We ran r²SCAN on an O atom (bonded to 1 In and 2 Ga; 3.81 Å from the defect) at interstitial H (charge -1; as a hydroxyl; nearest metals Zn at 2.7 Å, In at 2.7 Å, Ga at 3.0 Å, Ga at 3.1 Å and In at 3.2 Å) in a-InGaZnO₄ at a low density of 5.24 g/cm³ (remark: such values missed their lab check; a learned potential made the glass; metals trap two of the electrons, and in HSE06 such forms are almost never as stable as charge +1; includes a lasting rearrangement of the glass) and found that its quadrupole coupling C_Q of ¹⁷O is 5.71 MHz and its field-gradient asymmetry η is 0.20.

We ran r2SCAN+rVV10 on tetragonal (P42/nmc) ZrO₂:V,N with V at a cation-site fraction of 12.5% and N at an anion-site fraction of 6.25% (stress-free, one quasi-random Zr28V4O60N4 cell) (remark: the tetragonal cell is distorted, and is tetragonal only on average) and found that its mean Born effective charge of V is 5.01 e, its mean Born effective charge of Zr is 5.52 e, its mean Born effective charge of O is -2.74 e and its mean Born effective charge of N is -2.62 e.

When acetone adsorbed on bare Ge(100), with buckled dimers (p(2×2)) (coverage 0.78 per nm², intact) is calculated with ωB97M-V//r2SCAN+rVV10 (remark: the same calculation in r2SCAN+rVV10 missed its lab check), the adsorption energy (negative if bound) is -1.04 eV.

We ran HSE06-D3//r2SCAN+rVV10 on SiH₂Cl₂ on a suspended single layer of WSe₂ (coverage 0.66 per nm², intact) (remark: not checked against measurements) and found that its adsorption energy (negative if bound) is -0.57 eV.

We ran rev-vdW-DF2 on the Mo_Ru defect 4.2 Å beneath the CsCl-type RuSi(110) surface with mixed Ru/Si termination (remark: this method missed its lab check on pure metals) and found that its substitution energy (Mo taken from solid Mo, Ru returned to solid Ru) is 1.10 eV.

When the exchange of a solute Zn atom with a neighboring W vacancy in W in Im3̄m, #229 (2.74 Å jump with fractional vector 0.5, 0.5, 0.5) is calculated with RPBE + a wind-force scattering model (remark: the same calculation in r2SCAN missed its lab check; the calculated sign isn't robust; its sign is often wrong in transition metals), the electron-wind coefficient K, the wind's effective charge times the resistivity (negative if pushed along the electron flow) (current along the jump) is -4 μΩ cm.

When the gas-phase reaction [La(SMe)3]2 → 2 La(SMe)3 is calculated with a collision-limit estimate on r2SCAN-D4//PBE0-D3(BJ) (remark: not checked against measurements), the log10 of an upper bound on the high-pressure rate constant in s⁻¹ (200 °C) is -8.8, the log10 of an upper bound on the high-pressure rate constant in s⁻¹ (300 °C) is -3.9 and the log10 of an upper bound on the high-pressure rate constant in s⁻¹ (400 °C) is -0.5.

We ran HSE06-D3(BJ)//r2SCAN+rVV10 on the reaction Hf(NH3)2* + 4 F* → Hf vacancy + HfF4(NH3)2(g) at a top Hf atom (originally bonded to 5 F and 1 O) on amorphous-phase HfO₂, θ(F) = 6.7 nm⁻² (1.19 nm² cell) (remark: not checked against measurements; a state may be metastable; one patch of a glass that a learned potential made; the surface is metastable, as it has a lower form) and found that its desorption energy of the etch product is 4.29 eV.

When the reaction Si-O + H2 → Si-H + H-O of one molecule with one Si-O bond in amorphous Si2N2O (at one 1.63 Å bond picked for a low transition state, with the attacked Si bonded to 3 O and 1 N, and the leaving O to 2 Si at an angle of 120° to the bond) is calculated with r2SCAN on r2SCAN+rVV10 geometries (remark: not checked against measurements; a learned potential made the glass), the energy of the molecule beside the bond before it reacts (relative to the free gas and the empty glass) is 0.01 eV.

When the reaction O-SiH2(NHtBu)* + NH3 → O-SiH2(NH2)* + tBuNH2 (co-reactant's ligand exchange; following O-H* + SiH2(NHtBu)2 → O-SiH2(NHtBu)* + tBuNH2; the grafted Si is bonded to one O of the surface) on hydroxylated (101) surface of α-cristobalite SiO₂, 4.9 OH nm⁻², all single silanols (1.63 nm² cell) is calculated with transition-state theory on ωB97M-V//r2SCAN+rVV10 with a CCSD(T) cluster correction (remark: r2SCAN+rVV10 missed its lab check on barriers; a higher saddle may lie on the way; a lower path may exist; the products lie above the transition state), the log10 of the rate constant of crossing the barrier in s⁻¹ (from the adsorbed state, 300 °C) is 3.2 and the log10 of the rate constant of crossing the barrier in s⁻¹ (from the adsorbed state, 400 °C) is 4.4.

When the ligand redistribution SiCl₄(g) + Zn(C₂H₅)₂(g) → SiCl₃CH₂CH₃(g) + Zn(C₂H₅)Cl(g) is calculated with transition-state theory with Eckart tunneling on PBE0-D3(BJ)//ωB97X-D3(BJ) (remark: not checked against measurements), the log10 of the rate constant in cm³ molecule⁻¹ s⁻¹ (100 °C, high-pressure limit) is -27.2, the log10 of the rate constant in cm³ molecule⁻¹ s⁻¹ (200 °C, high-pressure limit) is -24.7, the log10 of the rate constant in cm³ molecule⁻¹ s⁻¹ (300 °C, high-pressure limit) is -23.0 and the log10 of the rate constant in cm³ molecule⁻¹ s⁻¹ (400 °C, high-pressure limit) is -21.8.

We ran r2SCAN+rVV10 on the reaction [C2F3O2]* + Ru(EtCp)2 → EtCp* + [C2F3O2]Ru(EtCp)* (Ru(EtCp)2 = bis(ethylcyclopentadienyl)ruthenium) at a full inhibitor layer of CF3COOH (bound by CF3COOH → C2O2F3* + ½ H2; 6.3 per nm²) on bare Ru(0001) (1.57 nm² cell) (remark: not checked against measurements; a structure isn't fully relaxed; a surface atom is drawn up, over an unknown barrier; from a constrained structure, not a true saddle; its electronic state is in doubt) and found that its transition-state energy (relative to the separated reactants) is 8.71 eV and its activation barrier (from the adsorbed state) is 9.55 eV.